- reaction Ru(acac)2(CO)2* → Ru(acac)(CO)2* + acac* on Ru(0001) precovered with 1.9 acac per nm², 1.59 nm² cell, acac: acetylacetonate: r2SCAN+rVV10//rev-vdW-DF2 (remark: the same calculation in rev-vdW-DF2 missed its lab check on clean surfaces' barriers; a lower path may have been missed; any barrier to entering the layer is left out; DFT didn't follow the whole path) ETS − E(gas-phase reactant) -2.09 eV
- gaseous MgCp2(CO): PBE0-D3(BJ) d_min(Mg-C), central atom to ligand 2.324 Å, maximum centre–ligand Mg–C bond distance 5.270 Å, q(Mg) of the central atom, IAO 1.79 e, q_Bader(Mg), central atom 1.71 e